the Au-Cu-Sn compound AuCu$_{3}$Sn$_{4}$ (space group C2/m, #12) (-1.6% biaxial strain in the (100) plane) was studied in PET-MAD-S 1.6 (machine-learned potential), where its E$_{strained}$ − E$_{unstrained}$ equals 4.890 meV atom⁻¹ and its mean in-plane normal stress in the tension-positive convention equals -2.446 GPa.

Within SG4, the Ir-Pb compound Ir$_{7}$Pb (space group Fm$\bar{3}$m, #225) (remark: doubtful) is found to have a DOS within ~0.2 eV of E$_{F}$ of 0.771 states/eV per atom.

Within DFT (PBEsol), Mg3La3Pt2Pd (space group P-62m) (+1% biaxial strain in the (0001) plane) is found to have an atomic volume of 23.0 Å3/atom.

Pr$_{5}$P$_{4}$S (space group Immm, #71) was studied in PBEsol+U+SOC, where its calculated E$_{g}$ equals 0.00 eV.

Within r2SCAN meta-GGA, the V-Rh-Ga compound V$_{6}$RhGa (space group Pm$\bar{3}$, #200) (-2.25% biaxial strain in the (110) plane, other dimensions held) is found to have a DOS within ~0.2 eV of E$_{F}$ of 0.933 states/eV per atom, an E$_{strained}$ − E$_{unstrained}$ of 21.82 meV atom⁻¹ and a mean in-plane normal stress in the tension-positive convention of -12.05 GPa.

thallium tin iodide (Tl$_{2}$SnI$_{6}$) (space group Fm$\bar{3}$m, #225) was studied in SevenNet-l3i5 (machine-learned potential) (remark: without LO-TO splitting), where its top zone-centre optical mode equals 145 cm-1.

Within HSE06 hybrid DFT, indium tin bismuth antimonide (In$_{4}$Sn$_{4}$Bi$_{3}$Sb) (space group P$\bar{4}$3m, #215) (remark: doubtful) is found to have a DOS within ~0.4 eV of E$_{F}$ of 0.340 states/eV per atom.

Within HSE06 hybrid DFT, BaMgAgGa (space group R3m) (at 6 GPa) is found to have a calculated E$_{g}$ of 0.00 eV.

Within DFT (PBEsol), Ru$_{2}$V$_{2}$Ti$_{2}$NbZr (space group P$\bar{4}$m2, #115) is found to have a DOS within ~0.4 eV of E$_{F}$ of 1.160 states/eV per atom and a maximum site-projected spin moment of 1.001 μB.

Within r2SCAN meta-GGA, PbGe3 (space group P-4m2) (+0.5% biaxial strain in the (110) plane) is found to have a lattice constant a of 4.225 Å, a lattice constant c of 6.105 Å, a mass density of 6.476 g cm⁻³, a mean nearest-neighbor separation of 2.565 Å, a smallest first-neighbour distance of germanium of 2.520 Å and a longest Ge–neighbour distance in the first coordination sphere of 2.699 Å.

Within HSE06 hybrid DFT, calcium indium oxide (Ca$_{3}$In$_{4}$O$_{9}$) (space group R32, #155) is found to have a calculated E$_{g}$ of 3.14 eV.

SnPtS4 (space group P2/m) was studied in rVV10, where its atomic volume equals 21.3 Å3/atom.

Within HSE06 hybrid DFT, In$_{6}$N$_{2}$P$_{3}$Sb (space group Pm, #6) (+0.5% biaxial strain in the (010) plane) is found to have a DOS within ~0.4 eV of E$_{F}$ of 0.067 states/eV per atom.

ZrHf$_{3}$O$_{2}$Te$_{2}$ (space group P3m1, #156) was studied in r2SCAN meta-GGA, where its atomic volume equals 17.7 Å3/atom.

the Sc-Nb-Ru-In compound ScNbRuIn (space group P4mm, #99) (+1.6% uniaxial strain along [100]) was studied in r2SCAN meta-GGA, where its atomic volume equals 18.8 Å3/atom.

the Ru-Co-Pt-Ag compound Ru$_{2}$CoPt$_{4}$Ag (space group P4/mmm, #123) was studied in HSE06 hybrid DFT, where its DOS within ~0.2 eV of E$_{F}$ equals 0.391 states/eV per atom, its spin polarization P close to the Fermi level equals -15.53 % and its maximum site-projected spin moment equals 2.566 μB.